DFT results

crystal, space group, case, theory, remark, result
Ca2Cu4Si3P, P4mm, "neutral vacant silicon site (Va_{Si}) (site 1 of 3), 30-atom host supercell", HSE12s, -, density of states within about 0.4 eV of the Fermi level 0.218 states/eV per atom
HfTaNbC3, P4mm, "W substituting for Ta (site 2 of 2), 1 in 8", r2SCAN, -, density of states within about 0.4 eV of the Fermi level 0.284 states/eV per atom
ZrPtNi4, F-43m, -, LDA, -, density of states within about 0.4 eV of the Fermi level 1.097 states/eV per atom
CaPdCuZn, R3m, "strontium incorporated on the calcium sublattice (Sr_{Ca}), on 1 of 8 sublattice sites", r²SCAN+SOC, -, density of states within about 0.4 eV of the Fermi level 0.395 states/eV per atom
BaAgPdZn2, F222, -, r2SCAN, -, density of states within about 0.4 eV of the Fermi level 0.426 states/eV per atom
ScFe5Ga7, Cm, -, HSE06, -, density of states within about 0.4 eV of the Fermi level 0.284 states/eV per atom; spin polarisation near the Fermi level -22.51 %; largest spin moment on one atom 2.976 μB
Ti2NbPd8, P-1, -, BEEF-vdW, -, density of states within about 0.4 eV of the Fermi level 0.620 states/eV per atom
Sc2Cu3Al, P63/mmc, "neutral Al-on-Sc antisite, 36-atom cell", BEEF-vdW, -, density of states within about 0.4 eV of the Fermi level 0.729 states/eV per atom
La2FePdO6, R-3, -, MS1, not the ground state, density of states within about 0.4 eV of the Fermi level 0.274 states/eV per atom; spin polarisation near the Fermi level -26.90 %; largest spin moment on one atom 2.834 μB
TiPd, P4/mmm, "Cu substituting for Pd, 1 in 16", PBEsol, -, density of states within about 0.4 eV of the Fermi level 1.129 states/eV per atom
CrIr2Rh, Ama2, "iron incorporated on the rhodium sublattice (Fe_{Rh}), on 1 of 8 sublattice sites", r2SCAN, -, density of states within about 0.4 eV of the Fermi level 0.895 states/eV per atom; spin polarisation near the Fermi level 30.99 %; net spin moment of the cell 14.63 μB; largest spin moment on one atom 3.268 μB
InCr3VTe8, R3m, -, r2SCAN, -, density of states within about 0.4 eV of the Fermi level 0.314 states/eV per atom; spin polarisation near the Fermi level 74.79 %; largest spin moment on one atom 3.257 μB
Fe6Al2B, P-62m, -, LDA, -, density of states within about 0.4 eV of the Fermi level 0.758 states/eV per atom; spin polarisation near the Fermi level -28.76 %; largest spin moment on one atom 2.147 μB
Au4Cu, I4/mmm, "indium incorporated on the gold sublattice (In_{Au}) (next to 8 Au and 4 Cu), on 1 of 20 sublattice sites", PBEsol, "doubtful: the k-mesh, or the interpolation on it, may be too coarse", density of states within about 0.4 eV of the Fermi level 0.284 states/eV per atom
Th2Pd2In, P4/mbm, -, HSE06, -, density of states within about 0.4 eV of the Fermi level 0.569 states/eV per atom
MgLaPdSi2, I-4m2, -, r2SCAN, -, density of states within about 0.4 eV of the Fermi level 0.254 states/eV per atom